DFT results

Formula  Case  Theory  Principal ¹⁷O hyperfine value (smallest in size) [MHz]  Principal ¹⁷O hyperfine value (middle in size) [MHz]  Principal ¹⁷O hyperfine value (largest in size) [MHz]  Core-polarization part of the isotropic ¹⁷O hyperfine coupling [MHz]
baddeleyite-type HfO<sub>2</sub>  N–Mg defect pair (N<sub>O</sub>–Mg<sub>Hf</sub>), charge 0, spin 1/2, on the O site with 3 Hf at a mean 2.08 Å, about C1 symmetry, nucleus: O with 3 Hf at 2.14 to 2.18 Å and 1 Mg at 2.29 Å, 2.67 Å from the atom with the most spin  HSE06  -3.87  -3.97  -13.9  2.50